PET-OMAD-S (machine-learned potential) gives a neutral Ca vacancy defect (Vac(Ca)) in CaRh2B2 (Fddd) (vs. pure elements, 30 atoms/cell) a defect formation energy of 3.3 eV.
PBEsol predicts that a (010) thin film of Ta2NbP (thickness: approx. 14 Å, indexing: ordered cell, substitution: Mo for outermost Nb) has a mean distance to the nearest neighbour of 2.523 Å, a height between the outermost atoms of 12.56 Å and a distance from a replaced site to the nearest atom of the rest of the film of 2.394 Å.